Calculated properties

We ran harmonic transition-state theory on r2SCAN+rVV10//rev-vdW-DF2 on the reaction CH3N(C)CH2* → CH3N(C)CH* + H* on Ru(0001) (remark: the same calculation in rev-vdW-DF2 missed its lab check on barriers) and found that its log10 of the forward rate constant in s⁻¹ (200 °C) is 8.6, its log10 of the forward rate constant in s⁻¹ (300 °C) is 9.5, its log10 of the forward rate constant in s⁻¹ (400 °C) is 10.1 and its log10 of the backward rate constant in s⁻¹ (300 °C, per site at unit coverages) is 7.1.
We ran harmonic transition-state theory on optB88-vdW//rev-vdW-DF2 on MoOCl4* + B* → MoOCl3* + BCl* on Mo(321) (remark: the same calculation in rev-vdW-DF2 missed its lab check on barriers; a much lower path may exist; only an estimate, as no saddle converged; further bonds break past the saddle) and found that its log10 of the forward rate constant in s⁻¹ (200 °C, per site at unit coverages) is -5.0, its log10 of the forward rate constant in s⁻¹ (300 °C, per site at unit coverages) is -1.9, its log10 of the forward rate constant in s⁻¹ (400 °C, per site at unit coverages) is 0.2 and its log10 of the backward rate constant in s⁻¹ (300 °C, per site at unit coverages) is -9.7.